Computed values

Within r²SCAN, a Ga atom (bonded to 4 O; 2.89 Å from the defect) at an O vacancy holding two H (charge +2; as one H on metal and a hydroxyl; the missing O was bonded to 2 In, 1 Ga and 1 Zn; nearest metals In at 2.0 Å, Zn at 2.1 Å, Ga at 2.3 Å, In at 2.8 Å and Zn at 3.2 Å) in amorphous InGaZnO4 (remark: not checked against measurements; a learned potential made the glass; without the cell's charged background, about 0.2 eV higher per unit of positive charge; with the core hole its sign may differ) is found to have an initial-state contribution to the Ga 1s binding energy shift from the average over Ga atoms in the defect-free film of 0.08 eV and a defect-induced initial-state shift in the Ga 1s binding energy of the same atom of 0.14 eV.